## orthorhombic Sr4HfTi3O12 (Cmmm, No. 65)
r²SCAN results
Bader volume averaged over Sr sites: 16.0 Å3
Bader volume averaged over Hf sites: 9.3 Å3
Bader volume averaged over Ti sites: 6.7 Å3
Bader volume averaged over O sites: 13.0 Å3

## monoclinic TaAs2 (C2/m, No. 12)
r²SCAN results
single-crystal elastic constant C11: 345 GPa
single-crystal elastic constant C12: 60.1 GPa
single-crystal elastic constant C13: 71.7 GPa
single-crystal elastic constant C22: 242 GPa
single-crystal elastic constant C23: 85.3 GPa
single-crystal elastic constant C33: 285 GPa